DFT results

| compound | symmetry | system | functional | remark | result |
|---|---|---|---|---|---|
| Ni$_3$B | R$\bar{3}$c, No. 167 | on the lattice of Ni3C | PBE | - | mean distance to the closest neighbouring atom 1.919 Å; average distance from the B site to its 6 nearest neighbors 1.919 Å |
| AlGaAsP | Pmm2, No. 25 | +2.4% biaxial strain in the (010) plane, other dimensions held | r2SCAN | - | mean distance to the closest neighbouring atom 2.435 Å; d$_{min}$(As–first shell) 2.468 Å; d$_{max}$ from As to its first coordination shell 2.488 Å |
| NiCoSi$_2$ | P4/mmm, No. 123 | on the lattice of RuCoSi2 | PBEsol | - | mean distance to the closest neighbouring atom 2.450 Å; average distance from the Ni site to its 14 nearest neighbors 2.630 Å |
| TiSn$_3$S$_4$Se$_4$ | P3m1, No. 156 | +1.5% biaxial strain in the (0001) plane, other dimensions held | PBE+D3(BJ) | - | mean distance to the closest neighbouring atom 2.617 Å; d$_{min}$(Se–first shell) 2.634 Å; d$_{max}$ from Se to its first coordination shell 2.706 Å |
| PtNi$_3$Ge$_4$ | Pmc2$_1$, No. 26 | +4.5% uniaxial strain along [100], other dimensions held | LDA | - | mean distance to the closest neighbouring atom 2.361 Å; d$_{min}$(Ge–first shell) 2.333 Å; d$_{max}$ from Ge to its first coordination shell 3.029 Å |
| IrCo$_2$NiCu$_4$ | P4/mmm, No. 123 | on the lattice of IrCo2NiAl4 | PBEsol | - | mean distance to the closest neighbouring atom 2.480 Å; average distance from the Cu site to its 14 nearest neighbors 2.662 Å |
| Ba$_3$Zr$_2$TiO$_9$ | P4/mmm, No. 123 | +1% uniaxial strain along [110], other dimensions held | r2SCAN | - | mean distance to the closest neighbouring atom 2.216 Å; d$_{min}$(Ba–first shell) 2.851 Å; d$_{max}$ from Ba to its first coordination shell 2.985 Å |
| GeSb$_2$STe$_3$ | - | sheet, -1.5% uniaxial strain in its plane, at right angles to a shortest lattice vector | r2SCAN | - | mean distance to the closest neighbouring atom 2.835 Å; thickness d from the bottommost to the topmost atom 10.98 Å; in-plane lateral strain 0.695 % |
| SrSnNbTiO$_6$ | F$\bar{4}$3m, No. 216 | +1.5% biaxial strain in the (001) plane, other dimensions held | PBE | - | mean distance to the closest neighbouring atom 2.181 Å; d$_{min}$(Sn–first shell) 2.854 Å; d$_{max}$ from Sn to its first coordination shell 2.875 Å |
| Ga2Al3BN6 | P3m1 | on the lattice of In2Al3BN6 | PBE | - | mean distance to the closest neighbouring atom 1.900 Å; average distance from the Ga site to its 4 nearest neighbors 2.013 Å |
| Li2H6SeSO10 | #1 | - | PBEsol | - | mean distance to the closest neighbouring atom 1.326 Å; cell parameter along the c axis 7.614 Å; average distance from the Li site to its 6 nearest neighbors 2.177 Å |
| WC | Cmcm | -3.6% uniaxial strain along [100], other dimensions held | PBEsol | - | mean distance to the closest neighbouring atom 2.090 Å; d$_{min}$(C–first shell) 2.090 Å; d$_{max}$ from C to its first coordination shell 2.204 Å |
| GeSiO$_4$ | P2$_1$, No. 4 | +0.75% biaxial strain in the (001) plane | PBEsol | doubtful | mean distance to the closest neighbouring atom 1.678 Å; d$_{min}$(Ge–first shell) 1.759 Å; d$_{max}$ from Ge to its first coordination shell 1.772 Å |
| Sr4Fe4O11 | Cmmm | -3% uniaxial strain along [001], other dimensions held | r2SCAN | - | mean distance to the closest neighbouring atom 2.026 Å; d$_{min}$(Sr–first shell) 2.515 Å; d$_{max}$ from Sr to its first coordination shell 2.970 Å |
| LaVN$_2$Br$_2$ | Pmm2, No. 25 | on the lattice of LaNbN2Br2 | PBE+D3(BJ) | - | mean distance to the closest neighbouring atom 2.329 Å; average distance from the V site to its 4 nearest neighbors 2.023 Å |
| MnFe$_2$ | P$\bar{3}$m1, No. 164 | -4.5% biaxial strain in the (0001) plane, other dimensions held | LDA | - | mean distance to the closest neighbouring atom 2.293 Å; d$_{min}$(Mn–first shell) 2.293 Å; d$_{max}$ from Mn to its first coordination shell 2.366 Å |
| TiTaCAl | R3m | on the lattice of TiTaCSi | PBE | - | mean distance to the closest neighbouring atom 2.284 Å; average distance from the Al site to its 12 nearest neighbors 2.934 Å |
| PbMg$_2$I$_6$ | R3m, No. 160 | -2.4% uniaxial strain along [0001], other dimensions held | PBE+D3(BJ) | - | mean distance to the closest neighbouring atom 3.020 Å; d$_{min}$(I–first shell) 2.933 Å; d$_{max}$ from I to its first coordination shell 3.192 Å |
| HfGeSi$_4$N$_8$ | R3m, No. 160 | -3% biaxial strain in the (10-10) plane, other dimensions held | LDA | - | mean distance to the closest neighbouring atom 1.814 Å; d$_{min}$(Hf–first shell) 2.021 Å; d$_{max}$ from Hf to its first coordination shell 2.062 Å |
| MoReS4 | Pmma | +3% uniaxial strain along [010], other dimensions held | PBE+D3(BJ) | - | mean distance to the closest neighbouring atom 2.388 Å; d$_{min}$(S–first shell) 2.367 Å; d$_{max}$ from S to its first coordination shell 2.433 Å |
| HfTi$_7$Si$_8$ | Pmmm, No. 47 | +1.6% uniaxial strain along [010], other dimensions held | PBEsol | - | mean distance to the closest neighbouring atom 2.646 Å; d$_{min}$(Si–first shell) 2.609 Å; d$_{max}$ from Si to its first coordination shell 2.946 Å |
| In$_2$GaAlO$_6$ | R3, No. 146 | +4.5% shear strain between [11-20] and [1-100] | PBEsol | - | mean distance to the closest neighbouring atom 1.956 Å; d$_{min}$(Ga–first shell) 1.935 Å; d$_{max}$ from Ga to its first coordination shell 2.103 Å |
| Al$_5$InTe$_3$Se$_3$ | - | sheet, +1% biaxial strain in its plane | r2SCAN | - | mean distance to the closest neighbouring atom 2.545 Å; thickness d from the bottommost to the topmost atom 5.188 Å; d$_{min}$(Te–first shell) 2.651 Å; d$_{max}$ from Te to its first coordination shell 2.694 Å |
| TiSiO$_4$ | I4$_1$md, No. 109 | +1.5% biaxial strain in the (100) plane, other dimensions held | PBE | - | mean distance to the closest neighbouring atom 1.818 Å; d$_{min}$(O–first shell) 1.760 Å; d$_{max}$ from O to its first coordination shell 2.015 Å |
| VMoZn6 | P4/mmm | +2.4% biaxial strain in the (100) plane, other dimensions held | PBEsol | - | mean distance to the closest neighbouring atom 2.686 Å; d$_{min}$(V–first shell) 2.681 Å; d$_{max}$ from V to its first coordination shell 2.715 Å |
| PtAl$_2$ | I4/mmm, No. 139 | -3% biaxial strain in the (001) plane, other dimensions held | PBE | - | mean distance to the closest neighbouring atom 2.596 Å; d$_{min}$(Pt–first shell) 2.667 Å; d$_{max}$ from Pt to its first coordination shell 2.674 Å |
| Sn$_2$S$_3$Se | Pmc2$_1$, No. 26 | +2% uniaxial strain along [010], other dimensions held | PBE+D3(BJ) | - | mean distance to the closest neighbouring atom 2.614 Å; d$_{min}$(S–first shell) 2.590 Å; d$_{max}$ from S to its first coordination shell 2.629 Å |
| NiCdSb3 | I4mm | on the lattice of PtCdSb3 | rVV10 | - | mean distance to the closest neighbouring atom 2.748 Å; average distance from the Ni site to its 10 nearest neighbors 3.017 Å |
| SnSi$_2$ | Imma, No. 74 | on the lattice of GeSi2 | PBEsol | - | mean distance to the closest neighbouring atom 2.331 Å; average distance from the Sn site to its 4 nearest neighbors 2.532 Å |
| PbZn$_2$Se$_3$ | Immm, No. 71 | on the lattice of HgZn2Se3 | PBEsol | - | mean distance to the closest neighbouring atom 2.607 Å; average distance from the Pb site to its 6 nearest neighbors 2.837 Å |
| Mn$_2$SbBr | R3m, No. 160 | on the lattice of Mn2AsBr | rev-vdW-DF2 | - | mean distance to the closest neighbouring atom 2.525 Å; average distance from the Sb site to its 4 nearest neighbors 2.645 Å |
| NiHgO$_2$ | P2$_1$/c, No. 14 | on the lattice of PtHgO2 | PBEsol | - | mean distance to the closest neighbouring atom 1.981 Å; average distance from the Ni site to its 4 nearest neighbors 1.929 Å |